Computed values

With optPBE-vdW, we obtain for ordered PtIn0.5Ga0.5 (P4/mmm, tetragonal) a density of states within about 0.2 eV of the Fermi level of 0.400 states/eV per atom.

Calculations on GaAg3 (P-6m2, hexagonal) with PET-OMat-S (machine-learned potential) yield an energy of formation of -0.02 eV/atom.

With r2SCAN+SOC, we obtain for Ge2Sn2Si3C (Amm2) a computed band gap of 0.00 eV.

Calculations on In3Al2AsSb4 (R3m) (-1.5% biaxial strain in the (0001) plane) with r2SCAN+D4 yield an energy relative to the unstrained cell of 4.941 meV/atom and a mean in-plane stress, positive in tension of -1.735 GPa.